First-principles data

1. Ca2AgCu2 (C2/c), (100) surface, 14.2 Å film: r2SCAN+rVV10 work function 2.79 eV
2. YZnPS, As_S center in a sheet, 1 in every 8 substituted: PBEsol (remark: doubtful) work function 6.23 eV
3. PtPd3Au2 (P4/mmm), (110) surface, 11.9 Å film: HSE06 work function 5.30 eV
4. ScNb₂O₆ (P2₁/c), (0 1 0) facet, slab thickness = 7.1 Å: PBEsol work function 4.36 eV
5. BaPd₂Ge (R3̄m), (112̄0) facet, slab thickness = 4.4 Å: PBEsol work function 3.47 eV
6. BaCa₂Mg (P4mm), (1 1 0) facet, slab thickness = 11.6 Å: optPBE-vdW work function 2.82 eV
7. ZrTi₂V₂N₅ (I4/mmm), (1 1 0) facet, slab thickness = 6.4 Å: vdW-DF-cx work function 2.94 eV
8. Sc₂Al₃Ge₂, (100) thin film, around 10 Å in thickness, indices relative to the ordered structure's axes, outermost Al exchanged for Mg: mBEEF work function 3.51 eV
9. Ta₂RuSi₂ (C2/m), (0 0 1) facet, slab thickness = 7.9 Å: r2SCAN+rVV10 work function 4.28 eV
10. WPt₁₂ (Im3̄), (0 0 1) facet, slab thickness = 11.1 Å: BLYP work function 5.12 eV
11. NbMo₂Se₄Te₂, neutral V_Te center in a sheet, calculated in a cell of 27 atoms: r2SCAN work function 5.33 eV
12. NbCo₄Al₅ (P4/mmm), (1 1 0) facet, slab thickness = 6.0 Å: HSE06 work function 4.53 eV
13. YScAs (P4/nmm), (1 0 1) facet, slab thickness = 14.4 Å: HISS work function 2.79 eV
14. Mn2Ga2Se5, sheet: r2SCAN (remark: not the ground state) work function 4.11 eV
15. MgSc₂Hf (P4/mmm), (1 1 0) facet, slab thickness = 4.5 Å: HSE06 work function 3.33 eV
16. Ni₃Fe (P4/nmm), (1 0 0) facet, slab thickness = 7.3 Å: r2SCAN+rVV10 work function 4.27 eV
17. RhPt₂Zn, (100) thin film, thickness ≈ 8 Å, indexed as {110} in the underlying tetragonal cell, Ni substituted for the outermost Pt: PBEsol work function 4.74 eV
18. LaRuSn, (001) thin film, around 10 Å in thickness, indices relative to the ordered structure's axes, outermost La exchanged for Ce: HSEsol work function 2.92 eV
19. IrPdCuGa (F4̄3m), (1 1 0) facet, slab thickness = 4.2 Å: r2SCAN work function 4.97 eV
20. ordered Sb₂Se₀.₅Te₂.₅ (Imm2), (1 0 0) facet, slab thickness = 4.3 Å: r2SCAN work function 4.11 eV
21. MgY₂ (P4/mmm), (1 1 0) facet, slab thickness = 7.8 Å: r2SCAN work function 3.21 eV
22. Mg₄Pt₂GaSi (P6̄m2), (112̄0) facet, slab thickness = 4.3 Å: HSE06 work function 3.88 eV
23. Rh₂Sn (Pnma), (0 0 1) facet, slab thickness = 12.0 Å: PBEsol work function 4.61 eV
24. Nb₅Ru₃ (P4/mmm), (1 1 0) facet, slab thickness = 11.2 Å: WC work function 3.95 eV